crystal  case  theory  remark  result
Hf–O bond cleavage in Hf(OH)2F-OHf(OH)3 (a cluster model of HfO2) by H2O2 in aqueous solution with the reagent's O–O bond left intact  3 added explicit waters, c(etchant) = 1 mol/L, via initial addition of the new group to the metal  ωB97M-V/SMD//B3LYP-D4  this method missed its lab check; the metal has fewer neighbors than in many solids, so may react far more easily than its film; the metal may hold too few waters; ωB97M-V's barriers on metals are below measured ones; forms with a further bridge, which can be much lower, were left out  overall free-energy barrier ΔG‡ (25 °C, largest climb from the reactants or any earlier minimum) 64.5 kJ mol⁻¹; decadic logarithm of the Eyring–Polanyi rate per bond in s⁻¹ at 25 °C with etchant at 1 mol dm⁻³ 1.5
the aqueous cleavage of the Si-Ge bond of Si(OH)-Ge at a corner of a ten-atom cage cut from silicon and capped with H, as on a (111) face, with Si elsewhere (a cluster model of SiGe) by HF2⁻  3 further explicit waters, etchant at 1 mol/L, associative path  ωB97M-V/SMD//B3LYP-D4  this method missed its lab check; rough, as its top isn't a saddle; ωB97M-V's barriers for Ge and SiGe are far above those from measured etch rates  overall free-energy barrier ΔG‡ (25 °C, largest climb from the reactants or any earlier minimum) 50.4 kJ mol⁻¹; decadic logarithm of the Eyring–Polanyi rate per bond in s⁻¹ at 25 °C with etchant at 1 mol dm⁻³ 4.0; log10 of the dilute-limit bimolecular TST rate constant per bond in M⁻¹ s⁻¹ at 25 °C 4.0